## hydroxylated (-111) surface of monoclinic HfO2 with 2.3 terminal and 2.3 bridging OH groups per nm², C atom (in C7H11NZr; bonded to 3 H and N; one of 2 alike) of the adsorbed product of the step O-H* + O-Zr(C5H5)(NMe2)2* → (O)2Zr(C5H5)(NMe2)* + HNMe2 (earlier: ZrCp(NMe2)3 binds at O-H and loses NMe2 as HNMe2), adsorbed at a surface density of 0.76 × 10¹⁴ per cm²
PBEsol ΔSCF on r2SCAN+rVV10 geometries results
remark: not checked against measurements; the product may have lower forms
C 1s core-level shift (CLS) referenced to C with 3 H and one N as bonded neighbors in an isolated ZrCp(NMe2)3 molecule: -0.51 eV

## solid Zr2(C6H15NSi)2(NMe2)4 (C6H15NSi has SMILES CC[Si]([N-2])(CC)CC), hypothetical P21/c molecular crystal with 2 formula units in the primitive cell, packing taken from the Ti analog
r2SCAN+rVV10//rev-vdW-DF2 results
remark: the same calculation in rev-vdW-DF2 missed its lab check on differences between like compounds; melting and decomposition are ignored
log10 of the vapor pressure in Pa at 25 °C: -7.4
log10 of the vapor pressure in Pa at 150 °C: 0.2
log10 of the vapor pressure in Pa at 200 °C: 2.1
log10 of the vapor pressure in Pa at 250 °C: 3.6
T_subl at p_sat = 1 Torr: 475 K

## COOH on Ru(10-15) with 1.2 DMBD nm⁻² preadsorbed, 1.69 nm² cell, dmbd: 2,3-dimethylbutadiene
r2SCAN+rVV10//rev-vdW-DF2 results
remark: the same calculation in rev-vdW-DF2 missed its lab check on clean surfaces; the clean surface's cell may differ in width
E_ads − E_ads(clean surface), positive if weaker: -0.08 eV

## non-crystalline In-Ga oxide of metal composition In:Ga = 1:2, In atom (neighbours O at 2.12, 2.12, 2.15, 2.20, 2.23 and 2.38 Å; nearest metal Ga at 3.07 Å; 2.59 Å from the defect) at interstitial H (charge +1; as a hydroxyl; nearest metals Ga at 2.4 Å, Ga at 2.5 Å, In at 2.6 Å, Ga at 2.9 Å and In at 3.3 Å)
DFT (r2SCAN) results
remark: such values missed their lab check, which had only other elements; a learned potential made the glass; includes a lasting rearrangement of the glass
¹¹⁵In quadrupolar coupling constant C_Q: 178 MHz
asymmetry η_Q of the quadrupole coupling tensor: 0.71

## AlN(10-10), with one NH2 on each top Al and one H on each top N, Hf atom (bonded to 4 N, and to N of the surface) of intact adsorbed Hf(NMe2)4, coverage 1.08 per nm²
r2SCAN on r2SCAN+rVV10 geometries results
net Bader charge of the hafnium atom in the ground state: 2.36 e
net Bader charge of the core-ionized hafnium atom, core-hole charge included: 2.35 e
change in adsorbate Bader electron population from the ground state to the core-hole state (overestimates electron transfer): 0.13

## the reaction CHCCCH* → 2 CHC* on Rh(100)
r2SCAN+rVV10//rev-vdW-DF2 results
remark: the same calculation in rev-vdW-DF2 missed its lab check
E_a from the adsorbed reactant: 1.29 eV
apparent activation barrier, referenced to the gas-phase reactant: -4.28 eV

## non-crystalline In-Zn oxide of metal composition In:Zn = 1:2, O atom (bonded to 2 In and 1 Zn; 3.31 Å from the defect) at an O vacancy with one H 4.2 Å away (charge -1; as H on metal; the missing O was bonded to 2 In and 2 Zn; the metals nearest to the vacant site are In at 1.6 Å, Zn at 2.0 Å, Zn at 2.5 Å, In at 3.1 Å and Zn at 3.3 Å)
HSE06 on r2SCAN geometries results
remark: such values missed their lab check; a learned potential made the glass; it may ionize in a larger cell; metals trap two of the electrons, and in HSE06 such forms are almost never as stable as charge +1
¹⁷O C_Q: -4.42 MHz

## amorphous In-Ga-Zn oxide (In:Ga:Zn = 2:3:1), O atom (neighbours Ga at 1.96 Å (which has 4 O), In at 2.22 Å (5 O), In at 2.27 Å (5 O), In at 2.30 Å (6 O); 2.42 Å from the defect) at an O vacancy (charge +2; the missing O was bonded to 4 In; nearest metals In at 2.2 Å, In at 2.4 Å, In at 2.6 Å, Ga at 2.7 Å and In at 2.8 Å)
HSE06 on r2SCAN geometries results
remark: such values missed their lab check; a learned potential made the glass
¹⁷O C_Q: 3.13 MHz
asymmetry η_Q of the quadrupole coupling tensor: 0.59

## non-crystalline Ga-Zn oxide of metal composition Ga:Zn = 5:1, Zn atom (bonded to 4 O at 1.96 to 2.00 Å), quenched structure 5, no defects
r2SCAN with semicore states results
remark: such values missed their lab check; a learned potential made the glass
⁶⁷Zn NMR quadrupolar coupling parameter C_Q: -9.2 MHz

## hydroxylated α-Al2O3(0001) slab with 15.3 bridging OH per nm² of surface, ordered monolayer of the silanetriol C11H24O3Si (O-H* + R-Si(OH)3 → O-Si(OH)2R* + H2O, R = undec-10-enyl), packing density 3.41 molecules/nm², 2 per supercell
BEEF-vdW on rev-vdW-DF2 geometries results
remark: not checked against measurements; the silanes aren't cross-linked
reaction energy per molecule relative to the uncoated surface and gas-phase molecules (negative = favorable): -0.60 eV

## amorphous multicomponent oxide with In, Ga and Zn cations in a mole ratio of 3:2:1, Ga atom (neighbours O at 1.87, 1.88, 1.90, 1.91 and 2.15 Å; nearest metal Zn at 3.02 Å), quenched structure 6, no defects
HSE06 ΔSCF on r2SCAN geometries results
remark: not checked against measurements; a learned potential made the glass
XPS chemical shift ΔE_b of the Ga 2p level relative to its mean in the defect-free film: -0.12 eV

## SiO2 on (001)-oriented Si, Si atom (bonded to 3 O at 1.64 to 1.65 Å and 1 Si at 2.36 Å; 1.3 Å from the defect's centre; 1.0 Å into the amorphous SiO2 from the interface) at a regular Si-Si bond with added F (charge -1; 0.3 Å into the amorphous SiO2 from the interface) in a stack
HSE06 ΔSCF results
remark: atoms' shifts narrowly missed their lab check; one small model of the interface; the passivant doesn't stay bonded at the defect; the frozen core made Si's shifts 12% too large in test molecules; includes this model's interface dipole
ΔBE(Si 2p) vs. the interior mean of defect-free Si: 2.33 eV

## non-crystalline In-Zn oxide of metal composition In:Zn = 5:1, O atom (bonded to 2 In and 1 Zn at 1.84 to 2.07 Å), quenched structure 4, no defects
r2SCAN with semicore states results
remark: such values missed their lab check; a learned potential made the glass
¹⁷O C_Q: 4.06 MHz

## aqueous oxidation of the Si-P bond of Si(OH)3-PH2 (a cluster model of phosphorus-doped silicon) by peracetic acid, 3 more waters included explicitly, 1 mol dm⁻³ etchant, oxidation proceeds stepwise
ωB97M-V/C-PCM//B3LYP-D4 results
remark: this method missed its lab check; B3LYP-D4 and ωB97M-V disagree, so the saddle may be misplaced
largest free energy barrier at 25 °C measured from the reactants or any preceding minimum: 89.6 kJ/mol
log10(k_Eyring/s⁻¹) per bond at 25 °C with 1 mol/L etchant: -2.9

## an O vacancy near the interface of SiO2 on Si0.75Ge0.25(001) strained to Si, 2.0 Å into the amorphous SiO2 from interface 1, total charge +1, reaction: among the atoms of Si-H-Si, a step that breaks Si-H and forms Si-Si and O-H
r2SCAN + transition-state theory with a kT/h prefactor results
remark: one path at one site in one model; a more direct path may be much lower; the products have a lower arrangement; not checked against measurements
log10 k_r (s⁻¹, ZPE-corrected, T = 125 °C): -5.6
log10 k_r (s⁻¹, ZPE-corrected, T = 400 °C): 2.2

## β-Si3N4 (space group P63/m), Tc on Si's site, net spin 0 μB at charge -1 and 1 μB at charge -2
hybrid DFT (HSE06) results
configuration coordinate displacement ΔQ for the -1/-2 transition: 2.31 amu^½ Å
largest atomic displacement between the -1 and -2 charge states: 0.22 Å